First-principles data

1. tetragonal Co3Pd intermetallic [I4/mmm]: DFT (r2SCAN) Pd atomic magnetic moment μ(Pd) 0.28 μ_B
2. NaTl2GdF6 [I4/m]: DFT (r2SCAN) Gd atomic magnetic moment μ(Gd) 6.83 μ_B